Simulation summary

When the gas-phase dissociative electron attachment e⁻ + Hf(OMe)4(py) → Hf(OMe)3(py)⁻ (rearranged) + OCH3 (py: pyridine) is calculated with r2SCAN-D4//ωB97X-D3(BJ) (remark: not checked against measurements), the thermodynamic energy threshold E_thr at 0 K is 3.28 eV. When the gas-phase dissociative electron attachment e⁻ + Pt(OH)(dmap) → Pt(dmap)⁻ (rearranged) + OH (dmap: 1-dimethylamino-2-propoxo) is calculated with B2GP-PLYP-D3(BJ)//ωB97X-D3(BJ) (remark: not checked against measurements), the thermodynamic energy threshold E_thr at 0 K is 2.71 eV. We ran B2GP-PLYP-D3(BJ)//ωB97X-D3(BJ) on the gas-phase ion-pair formation e⁻ + Pd(NH2)(hfac) → Pd(hfac)⁺ + NH2⁻ + e⁻ (hfac: hexafluoroacetylacetonato) (remark: not checked against measurements) and found that its thermodynamic energy threshold E_thr at 0 K is 10.27 eV. We ran CCSD(T)//ωB97X-D3(BJ) on the gas-phase ion-pair formation e⁻ + GaCl(NEt2) → GaCl⁻ + NEt2⁺ (rearranged) + e⁻ (remark: not checked against measurements) and found that its thermodynamic energy threshold E_thr at 0 K is 5.83 eV. We ran ωB97M-V//ωB97X-D3(BJ) on the gas-phase dissociative electron attachment e⁻ + VCp(OH) → VCp⁻ + OH (remark: not checked against measurements; a ground state's spin is unsure) and found that its thermodynamic energy threshold E_thr at 0 K is 5.10 eV. We ran r2SCAN-D4//ωB97X-D3(BJ) on the gas-phase dissociative electron attachment e⁻ + CrO2(NEtMe)2 → CrO2(NEtMe) + NEtMe⁻ (remark: not checked against measurements; the double hybrid and the other functionals disagree) and found that its thermodynamic energy threshold E_thr at 0 K is 2.04 eV. We ran PBE0-D3(BJ)//ωB97X-D3(BJ) on the gas-phase dissociative ionization e⁻ + Bi(NMe2)2 → Bi(NMe2) + NMe2⁺ (rearranged) + 2 e⁻ (remark: not checked against measurements; a ground state's spin is unsure) and found that its thermodynamic energy threshold E_thr at 0 K is 7.26 eV. When the gas-phase dissociative ionization e⁻ + Si(nPr)(OMe)3 → Si(OMe)3⁺ + nPr + 2 e⁻ is calculated with CCSD(T)//ωB97X-D3(BJ) (remark: not checked against measurements), the thermodynamic energy threshold E_thr at 0 K is 10.06 eV. When the gas-phase dissociative ionization e⁻ + Cr(CO)4(SMe2) → Cr(CO)4⁺ + Me2S + 2 e⁻ is calculated with B2GP-PLYP-D3(BJ)//ωB97X-D3(BJ) (remark: not checked against measurements; a ground state's spin is unsure), the thermodynamic energy threshold E_thr at 0 K is 9.73 eV. When the gas-phase ion-pair formation e⁻ + AsMe2(NEt2) → AsMe(NEt2)⁺ + CH3⁻ + e⁻ is calculated with B2GP-PLYP-D3(BJ)//ωB97X-D3(BJ) (remark: not checked against measurements), the thermodynamic energy threshold E_thr at 0 K is 8.67 eV. We ran CCSD(T)//ωB97X-D3(BJ) on the gas-phase dissociative electron attachment e⁻ + GeEtCl3 → GeCl3 + C2H5⁻ (remark: not checked against measurements) and found that its thermodynamic energy threshold E_thr at 0 K is 3.58 eV. We ran r2SCAN-D4//ωB97X-D3(BJ) on the gas-phase dissociative ionization e⁻ + MnCp(CO)(CNMe) → Mn(CO)(CNMe) + Cp⁺ + 2 e⁻ (CNMe: methyl isocyanide) (remark: not checked against measurements; a ground state's spin is unsure) and found that its thermodynamic energy threshold E_thr at 0 K is 11.66 eV. When the gas-phase dissociative ionization e⁻ + MgCpCl → MgCl + Cp⁺ + 2 e⁻ is calculated with B2GP-PLYP-D3(BJ)//ωB97X-D3(BJ) (remark: not checked against measurements), the thermodynamic energy threshold E_thr at 0 K is 11.78 eV. When the gas-phase ion-pair formation e⁻ + MoO2Cl2(thf) → MoOCl2(thf)⁺ + O⁻ + e⁻ (thf: tetrahydrofuran) is calculated with B2GP-PLYP-D3(BJ)//ωB97X-D3(BJ) (remark: not checked against measurements), the thermodynamic energy threshold E_thr at 0 K is 11.58 eV. When the gas-phase dissociative ionization e⁻ + BCl2(NiPr2) → BCl2⁺ + NiPr2 + 2 e⁻ is calculated with B2GP-PLYP-D3(BJ)//ωB97X-D3(BJ) (remark: not checked against measurements), the thermodynamic energy threshold E_thr at 0 K is 12.51 eV. When the gas-phase dissociative ionization e⁻ + Ru(CO)4(py) → Ru(CO)3(py)⁺ + CO + 2 e⁻ (py: pyridine) is calculated with ωB97M-V//ωB97X-D3(BJ) (remark: not checked against measurements; far from the other functionals), the thermodynamic energy threshold E_thr at 0 K is 7.26 eV. When the gas-phase ion-pair formation e⁻ + ScCp2Br → ScCpBr⁺ + Cp⁻ + e⁻ is calculated with r2SCAN-D4//ωB97X-D3(BJ) (remark: not checked against measurements), the thermodynamic energy threshold E_thr at 0 K is 8.39 eV. We ran CCSD(T)//ωB97X-D3(BJ) on the gas-phase dissociative electron attachment e⁻ + SnCl3(OEt) → SnCl3⁻ + OEt (remark: not checked against measurements; a structure keeps a stray imaginary mode) and found that its thermodynamic energy threshold E_thr at 0 K is -0.88 eV. When the gas-phase dissociative electron attachment e⁻ + TaEtCl3 → TaEtCl2 + Cl⁻ is calculated with CCSD(T)//ωB97X-D3(BJ) (remark: not checked against measurements; a ground state's spin is unsure), the thermodynamic energy threshold E_thr at 0 K is 1.10 eV. When the gas-phase dissociative electron attachment e⁻ + Sc(OH)(OEt)2 → Sc(OEt)2 + OH⁻ is calculated with B2GP-PLYP-D3(BJ)//ωB97X-D3(BJ) (remark: not checked against measurements), the thermodynamic energy threshold E_thr at 0 K is 3.67 eV. When the gas-phase ion-pair formation e⁻ + Te(NEtMe)2 → Te(NEtMe)⁻ + NEtMe⁺ (rearranged) + e⁻ is calculated with CCSD(T)//ωB97X-D3(BJ) (remark: not checked against measurements), the thermodynamic energy threshold E_thr at 0 K is 5.35 eV. When the gas-phase dissociative electron attachment e⁻ + S(OtBu)2 → S(OtBu) + OtBu⁻ is calculated with B2GP-PLYP-D3(BJ)//ωB97X-D3(BJ) (remark: not checked against measurements), the thermodynamic energy threshold E_thr at 0 K is 0.91 eV. When the gas-phase dissociative ionization e⁻ + GeMe(NMe2) → GeMe + NMe2⁺ (rearranged) + 2 e⁻ is calculated with PBE0-D3(BJ)//ωB97X-D3(BJ) (remark: not checked against measurements), the thermodynamic energy threshold E_thr at 0 K is 9.07 eV. When dissociative electron ionisation of an isolated Sc(OAc)3 molecule into Sc(OAc)2⁺, neutral OAc and 2 outgoing electrons is calculated with B2GP-PLYP-D3(BJ)//ωB97X-D3(BJ) (remark: not checked against measurements), the thermodynamic energy threshold E_thr at 0 K is 11.44 eV. When the gas-phase ion-pair formation e⁻ + PdH(hfac) → PdH⁺ + hfac⁻ + e⁻ (hfac: hexafluoroacetylacetonato) is calculated with B2GP-PLYP-D3(BJ)//ωB97X-D3(BJ) (remark: not checked against measurements), the thermodynamic energy threshold E_thr at 0 K is 7.50 eV. We ran B2GP-PLYP-D3(BJ)//ωB97X-D3(BJ) on the gas-phase dissociative ionization e⁻ + AlMe(NMe2)2 → AlMe(NMe2) + NMe2⁺ (rearranged) + 2 e⁻ (remark: not checked against measurements) and found that its thermodynamic energy threshold E_thr at 0 K is 9.65 eV. When dissociative electron attachment to PdF(hexafluoroacetylacetonate) in the gas phase, giving PdF + the hexafluoroacetylacetonate anion (hfac: hexafluoroacetylacetonato) is calculated with B2GP-PLYP-D3(BJ)//ωB97X-D3(BJ) (remark: not checked against measurements), the thermodynamic energy threshold E_thr at 0 K is -1.20 eV. When the gas-phase dissociative electron attachment e⁻ + Zr(vinyl)(NMe2)3 → Zr(vinyl)(NMe2)2 + NMe2⁻ is calculated with r2SCAN-D4//ωB97X-D3(BJ) (remark: not checked against measurements), the thermodynamic energy threshold E_thr at 0 K is 3.10 eV. When the gas-phase dissociative ionization e⁻ + TaF4(NiPr2) → TaF4 + NiPr2⁺ (rearranged) + 2 e⁻ is calculated with PBE0-D3(BJ)//ωB97X-D3(BJ) (remark: not checked against measurements), the thermodynamic energy threshold E_thr at 0 K is 8.34 eV. We ran CCSD(T)//ωB97X-D3(BJ) on the gas-phase dissociative ionization e⁻ + Mo(NtBu)F → MoF⁺ + NtBu + 2 e⁻ (remark: not checked against measurements; a large triples correction) and found that its thermodynamic energy threshold E_thr at 0 K is 13.16 eV. We ran ωB97M-V//ωB97X-D3(BJ) on dissociative electron attachment to gas-phase TeCl(NiPr2) yielding Cl⁻ and Te(NiPr2) (remark: not checked against measurements) and found that its thermodynamic energy threshold E_thr at 0 K is -0.84 eV. When the gas-phase dissociative ionization e⁻ + VCl3(NCO) → VCl2(NCO)⁺ + Cl + 2 e⁻ is calculated with CCSD(T)//ωB97X-D3(BJ) (remark: not checked against measurements; some of this molecule's thresholds have a large triples correction), the thermodynamic energy threshold E_thr at 0 K is 12.01 eV.